DFT results

According to r²SCAN disordered spins, VO2 (space group P42nm) (transition: Curie) has a mean-field TC from the disordered local moment (DLM) state of 872 K.